DFT results

We ran DFT-r2SCAN on monoclinic K2AuPO4 in P2_1/m, No. 11 and found that its vibrational free energy (50 K) is 67 meV/atom, its vibrational free energy (100 K) is 63 meV/atom, its vibrational free energy (200 K) is 48 meV/atom, its vibrational free energy (298 K) is 24 meV/atom, its vibrational free energy (600 K) is -83 meV/atom and its vibrational free energy (1000 K) is -280 meV/atom.

We ran r2SCAN+U on rhombohedral MnSiF6 in R-3, No. 148 (at a temperature of 300 K) and found that its frequency below which heat is carried in 100 nm grains (50%) is 58 cm-1 and its frequency below which heat is carried in 100 nm grains (90%) is 263 cm-1.